DFT results

| formula | system | functional | remark | result |
|---|---|---|---|---|
| amorphous indium zinc oxide with an atomic In:Zn ratio of 1:2 | In atom (bonded to 5 O at 2.08 to 2.28 Å), defect-free, melt-quenched sample 6 | r2SCAN meta-GGA | such values missed their lab check, which had only other elements; a learned potential made the glass | indium-115 quadrupolar coupling C_Q 293 MHz; asymmetry ηQ of the quadrupole coupling tensor 0.49 |
| amorphous In-Zn oxide (In:Zn = 2:1) | In atom (bonded to 5 O; 3.56 Å from the defect) at an O vacancy holding one H (charge -1; as H on metal; the missing O was bonded to 2 In and 2 Zn; nearest metals Zn at 1.8 Å, In at 1.8 Å, Zn at 2.3 Å, In at 2.3 Å and Zn at 3.3 Å) | HSE06 on r2SCAN geometries | such values missed their lab check, which had only other elements; a learned potential made the glass; the structure isn't a minimum in HSE06; it may ionize in a larger cell; metals trap two of the electrons, and in HSE06 such forms are almost never as stable as charge +1 | indium-115 quadrupolar coupling C_Q 222 MHz |
| a-InGaZnO (In:Ga:Zn = 2:3:1) | In atom (bonded to 5 O at 2.07 to 2.23 Å) (the higher in coupling of 2 such), defect-free, melt-quenched sample 4 | r2SCAN meta-GGA | such values missed their lab check, which had only other elements; a learned potential made the glass | indium-115 quadrupolar coupling C_Q 327 MHz; asymmetry ηQ of the quadrupole coupling tensor 0.57 |
| a-InGaZnO (In:Ga:Zn = 2:1:1) | In atom (bonded to 6 O; 2.50 Å from the defect) at interstitial H (charge -1; as a hydroxyl; nearest metals Ga at 2.4 Å, In at 2.5 Å, Ga at 2.7 Å, Zn at 2.7 Å and In at 2.7 Å) | HSE06 on r2SCAN geometries | such values missed their lab check, which had only other elements; a learned potential made the glass; metals trap two of the electrons, and in HSE06 such forms are almost never as stable as charge +1; includes a lasting rearrangement of the glass | indium-115 quadrupolar coupling C_Q -79 MHz |
| amorphous In-Ga oxide (In:Ga = 3:1) | In atom (bonded to 5 O at 2.05 to 2.46 Å), defect-free, quenched sample 6 | r2SCAN meta-GGA | such values missed their lab check, which had only other elements; a learned potential made the glass; the sign means little, as η is near 1 | indium-115 quadrupolar coupling C_Q -97 MHz; asymmetry ηQ of the quadrupole coupling tensor 0.92 |
| amorphous In-Ga-Zn oxide (In:Ga:Zn = 3:2:1) | In atom (bonded to 5 O; 3.73 Å from the defect) at an O vacancy holding one H (charge +1; as H on metal; the missing O was bonded to 1 In and 2 Ga; nearest metals Ga at 1.7 Å, Ga at 2.1 Å, In at 2.5 Å, Ga at 3.0 Å and Zn at 3.6 Å) | LAK on r2SCAN geometries | such values missed their lab check, which had only other elements; a learned potential made the glass; the sign means little, as η is near 1 | indium-115 quadrupolar coupling C_Q -152 MHz |
| amorphous indium gallium oxide with an atomic In:Ga ratio of 2:1 | In atom (bonded to 6 O; 2.89 Å from the defect) at interstitial H (charge -1; as a hydroxyl; nearest metals In at 2.4 Å, In at 2.5 Å, In at 2.5 Å, In at 2.9 Å and Ga at 3.2 Å) | r2SCAN meta-GGA | such values missed their lab check, which had only other elements; a learned potential made the glass; it may ionize in a larger cell; metals trap two of the electrons, and in HSE06 such forms are almost never as stable as charge +1; includes a lasting rearrangement of the glass | indium-115 quadrupolar coupling C_Q -309 MHz; asymmetry ηQ of the quadrupole coupling tensor 0.37 |
| amorphous indium gallium oxide with an atomic In:Ga ratio of 1:5 | In atom (bonded to 5 O; 3.01 Å from the defect) at interstitial H (charge -1; as a hydroxyl; nearest metals Ga at 2.6 Å, Ga at 2.6 Å, Ga at 2.8 Å, Ga at 2.8 Å and In at 3.0 Å) | r2SCAN meta-GGA | such values missed their lab check, which had only other elements; a learned potential made the glass; the structure isn't a minimum in HSE06; metals trap two of the electrons, and in HSE06 such forms are almost never as stable as charge +1; includes a lasting rearrangement of the glass; the sign means little, as η is near 1 | indium-115 quadrupolar coupling C_Q -71 MHz; asymmetry ηQ of the quadrupole coupling tensor 0.95 |
| In₂O₃ (amorphous) | In atom (bonded to 6 O; 2.68 Å from the defect) at interstitial H (charge +1; as a hydroxyl; nearest metals In at 2.7 Å, In at 2.7 Å, In at 2.7 Å, In at 3.2 Å and In at 3.8 Å) | LAK on r2SCAN geometries | such values missed their lab check, which had only other elements; a learned potential made the glass; the structure isn't a minimum in HSE06 | indium-115 quadrupolar coupling C_Q 240 MHz |
| a-InGaZnO (In:Ga:Zn = 1:1:4) | In atom (bonded to 4 O and 1 H; to 4 O without the defect; 2.10 Å from the defect) at an O vacancy holding two H (charge 0; as two H on metals; the missing O was bonded to 1 In, 1 Ga and 2 Zn; nearest metals Ga at 1.8 Å, Zn at 2.1 Å, In at 2.4 Å, Zn at 2.6 Å and Ga at 3.3 Å) | HSE06 on r2SCAN geometries | such values missed their lab check, which had only other elements; a learned potential made the glass | indium-115 quadrupolar coupling C_Q -148 MHz |
| InGaZnO₄ (amorphous, low density, 5.24 g/cm³) | In atom (bonded to 6 O; 3.39 Å from the defect) at an O vacancy with one H 2.1 Å away (charge -1; as H on metal; the missing O was bonded to 2 Ga and 1 Zn; the metals nearest to the vacant site are Ga at 1.4 Å, Ga at 1.4 Å, Zn at 1.9 Å, Ga at 3.8 Å and In at 3.8 Å) | LAK on r2SCAN geometries | such values missed their lab check, which had only other elements; a learned potential made the glass; metals trap two of the electrons, and in HSE06 such forms are almost never as stable as charge +1 | indium-115 quadrupolar coupling C_Q -128 MHz |
| amorphous indium zinc oxide with an atomic In:Zn ratio of 5:1 | In atom (bonded to 5 O; 3.68 Å from the defect) at an O vacancy (charge +2; the missing O was bonded to 4 In; nearest metals In at 2.3 Å, In at 2.7 Å, In at 2.7 Å, In at 2.8 Å and In at 3.4 Å) | HSE06 on r2SCAN geometries | such values missed their lab check, which had only other elements; a learned potential made the glass | indium-115 quadrupolar coupling C_Q -281 MHz |
| a-InGaZnO (In:Ga:Zn = 5:1:6) | In atom (bonded to 5 O at 2.06 to 2.38 Å), defect-free, melt-quenched sample 7 | r2SCAN meta-GGA | such values missed their lab check, which had only other elements; a learned potential made the glass; the sign means little, as η is near 1 | indium-115 quadrupolar coupling C_Q -274 MHz; asymmetry ηQ of the quadrupole coupling tensor 1 |
| amorphous indium gallium oxide with an atomic In:Ga ratio of 1:2 | In atom (bonded to 5 O at 2.06 to 2.32 Å), defect-free, melt-quenched sample 3 | HSE06 on r2SCAN geometries | such values missed their lab check, which had only other elements; a learned potential made the glass | indium-115 quadrupolar coupling C_Q -137 MHz |
| a-InGaZnO (In:Ga:Zn = 1:3:2) | In atom (with a share of the trapped electrons; neighbours O at 2.28, 2.30, 2.31 and 2.40 Å; nearest metal Ga at 2.81 Å; 3.18 Å from the defect) at interstitial H (charge -1; as a hydroxyl; nearest metals Zn at 2.7 Å, Ga at 2.7 Å, Ga at 2.9 Å, In at 2.9 Å and Ga at 3.2 Å) | LAK on r2SCAN geometries | such values missed their lab check, which had only other elements; a learned potential made the glass; metals trap two of the electrons, and in HSE06 such forms are almost never as stable as charge +1 | indium-115 quadrupolar coupling C_Q -181 MHz; asymmetry ηQ of the quadrupole coupling tensor 0.18 |
| a-InGaZnO (In:Ga:Zn = 10:1:1) | In atom (with a share of the trapped electrons; neighbours O at 2.16, 2.19, 2.27 and 2.32 Å; nearest metal In at 2.99 Å; 2.04 Å from the defect) at an O vacancy holding one H (charge -1; as H on metal; the missing O was bonded to 4 In; nearest metals In at 2.0 Å, In at 2.0 Å, In at 2.5 Å, In at 2.5 Å and Zn at 3.4 Å) | LAK on r2SCAN geometries | such values missed their lab check, which had only other elements; a learned potential made the glass; it may ionize in a larger cell; metals trap two of the electrons, and in HSE06 such forms are almost never as stable as charge +1 | indium-115 quadrupolar coupling C_Q -210 MHz; asymmetry ηQ of the quadrupole coupling tensor 0.30 |
| amorphous In-Ga-Zn oxide (In:Ga:Zn = 5:1:3) | In atom (bonded to 5 O; to 6 O without the defect; 2.74 Å from the defect) at an O vacancy (charge +2; the missing O was bonded to 2 In and 2 Zn; nearest metals Zn at 2.4 Å, In at 2.6 Å, Zn at 2.6 Å, In at 2.7 Å and In at 3.3 Å) | r2SCAN meta-GGA | such values missed their lab check, which had only other elements; a learned potential made the glass; includes a lasting rearrangement of the glass | indium-115 quadrupolar coupling C_Q -309 MHz; asymmetry ηQ of the quadrupole coupling tensor 0.60 |
| amorphous indium zinc oxide with an atomic In:Zn ratio of 1:1 | In atom (bonded to 5 O; 2.55 Å from the defect) at interstitial H (charge -1; as a hydroxyl; nearest metals In at 2.6 Å, Zn at 2.6 Å, In at 2.6 Å, In at 2.9 Å and Zn at 2.9 Å) | HSE06 on r2SCAN geometries | such values missed their lab check, which had only other elements; a learned potential made the glass; metals trap two of the electrons, and in HSE06 such forms are almost never as stable as charge +1; includes a lasting rearrangement of the glass | indium-115 quadrupolar coupling C_Q 293 MHz |
| a-InGaZnO (In:Ga:Zn = 2:1:3) | In atom (bonded to 6 O at 2.07 to 2.49 Å), defect-free, melt-quenched sample 6 | HSE06 on r2SCAN geometries | such values missed their lab check, which had only other elements; a learned potential made the glass | indium-115 quadrupolar coupling C_Q -223 MHz |
| amorphous indium zinc oxide with an atomic In:Zn ratio of 1:3 | In atom (bonded to 6 O; 3.78 Å from the defect) at an O vacancy (charge +2; the missing O was bonded to 1 In and 3 Zn; nearest metals Zn at 2.2 Å, Zn at 2.4 Å, Zn at 2.4 Å, In at 2.6 Å and Zn at 3.1 Å) | r2SCAN meta-GGA | such values missed their lab check, which had only other elements; a learned potential made the glass | indium-115 quadrupolar coupling C_Q 208 MHz; asymmetry ηQ of the quadrupole coupling tensor 0.43 |
| a-InGaZnO (In:Ga:Zn = 2:1:2) | In atom (bonded to 5 O; to 6 O without the defect; 2.80 Å from the defect) at an O vacancy (charge +2; the missing O was bonded to 2 In, 1 Ga and 1 Zn; nearest metals Ga at 1.6 Å, Zn at 2.1 Å, In at 2.6 Å, In at 2.8 Å and Zn at 3.4 Å) | LAK on r2SCAN geometries | such values missed their lab check, which had only other elements; a learned potential made the glass; the sign means little, as η is near 1 | indium-115 quadrupolar coupling C_Q -255 MHz |
| amorphous In-Ga oxide (In:Ga = 1:1) | In atom (bonded to 5 O; to 6 O without the defect; 2.53 Å from the defect) at an O vacancy (charge +2; the missing O was bonded to 3 In and 1 Ga; nearest metals In at 2.4 Å, In at 2.5 Å, Ga at 2.7 Å, In at 2.7 Å and Ga at 3.2 Å) | LAK on r2SCAN geometries | such values missed their lab check, which had only other elements; a learned potential made the glass; the structure isn't a minimum in HSE06 | indium-115 quadrupolar coupling C_Q 275 MHz |
| a-InGaZnO (In:Ga:Zn = 3:1:2) | In atom (bonded to 5 O and 1 H; to 6 O without the defect; 2.08 Å from the defect) at an O vacancy holding two H (charge +2; as one H on metal and a hydroxyl; the missing O was bonded to 1 In and 2 Zn; nearest metals Zn at 1.9 Å, Zn at 2.0 Å, In at 2.1 Å, In at 3.3 Å and Ga at 3.4 Å) | LAK on r2SCAN geometries | such values missed their lab check, which had only other elements; a learned potential made the glass; the sign means little, as η is near 1 | indium-115 quadrupolar coupling C_Q 38 MHz |
| a-InGaZnO (In:Ga:Zn = 4:1:1) | In atom (bonded to 6 O; to 5 O without the defect; 2.52 Å from the defect) at interstitial H (charge +1; as a hydroxyl; nearest metals In at 2.5 Å, In at 2.5 Å, In at 2.8 Å, In at 3.0 Å and In at 3.3 Å) | r2SCAN meta-GGA | such values missed their lab check, which had only other elements; a learned potential made the glass | indium-115 quadrupolar coupling C_Q 268 MHz; asymmetry ηQ of the quadrupole coupling tensor 0.32 |
| amorphous indium zinc oxide with an atomic In:Zn ratio of 1:5 | In atom (bonded to 5 O; 3.52 Å from the defect) at an O vacancy holding two H (charge 0; as two H on metals; the missing O was bonded to 4 Zn; nearest metals Zn at 1.7 Å, Zn at 2.0 Å, Zn at 2.1 Å, Zn at 2.6 Å and In at 3.1 Å) | HSE06 on r2SCAN geometries | such values missed their lab check, which had only other elements; a learned potential made the glass | indium-115 quadrupolar coupling C_Q -107 MHz |